Task: estimate the PBEsol on HSE06 geometries result for Sc on La's site in hexagonal La2O3 (P-3m1) (charge +1, spin 1/2, about Cs symmetry).
Answer: spin population summed over all La atoms -0.01 electrons, spin population summed over all O atoms 1.02 electrons and spin population summed over all Sc atoms -0.01 electrons